DFT results

amorphous Al₂O₃ with 7.2 OH per 100 Å² of surface, reaction O-[C2H6ClSi]* + MoO2Cl2 → O-MoO2Cl* + [C2H6ClSi]Cl at a full inhibitor layer of dichlorodimethylsilane (bound by SiMe2Cl2 + H* → SiC2H6Cl* + HCl; 3.6 per nm²), 1.11 nm² of surface per supercell; r²SCAN+rVV10 (remark: one patch of a glass that a learned potential made; the slab has a lower form); reacting Si–Cl bond distance at the saddle point 2.20 Å; reacting Mo–O bond distance at the saddle point 1.94 Å; reacting Si–O bond distance at the saddle point 2.24 Å; reacting Mo–Cl bond distance at the saddle point 2.65 Å
amorphous Ta₂O₅ with 4.7 OH per 100 Å² of surface, reaction O-[C3H9Si]* + HfCl4 → O-HfCl3* + [C3H9Si]Cl at a full inhibitor layer of (dimethylamino)trimethylsilane (bound by SiMe3(NMe2) + H* → SiC3H9* + C2H7N; 3.9 per nm²), less one molecule per cell,, 1.27 nm² of surface per supercell; r²SCAN+rVV10 (remark: one patch of a glass that a learned potential made; the slab has a lower form); reacting Si–Cl bond distance at the saddle point 2.50 Å; reacting Hf–O bond distance at the saddle point 2.16 Å; reacting Si–O bond distance at the saddle point 2.16 Å; reacting Hf–Cl bond distance at the saddle point 2.55 Å
amorphous SiO₂ with 4.1 OH per 100 Å² of surface, reaction O-[C6H15Si]* + HfCl4 → O-HfCl3* + [C6H15Si]Cl at a full inhibitor layer of butyl(dimethylamino)dimethylsilane (bound by SiMe2(nBu)(NMe2) + H* → SiC6H15* + C2H7N; 2.1 per nm²), less one molecule per cell,, 1.45 nm² of surface per supercell; r²SCAN+rVV10 (remark: one patch of a glass that a learned potential made; the slab has a lower form); reacting Si–Cl bond distance at the saddle point 2.53 Å; reacting Hf–O bond distance at the saddle point 2.24 Å; reacting Si–O bond distance at the saddle point 2.13 Å; reacting Hf–Cl bond distance at the saddle point 2.44 Å